orthorhombic BaCuAmSe3 [Cmcm, #63]; r2SCAN+rVV10; barium 5p occupation number per atom 6.0; DOS-weighted average of E − EF over occupied Ba 5p states -13.19 eV; copper 3d occupation number per atom 9.7; DOS-weighted average of E − EF over occupied Cu 3d states -2.16 eV; americium 6d occupation number per atom 2.1; americium 5f occupation number per atom 6.5
Cs8Sb2Se [Immm]; r2SCAN+rVV10; selenium 4p occupation number per atom 5.4; Se 4p-band center vs. VBM (occupied states) -1.90 eV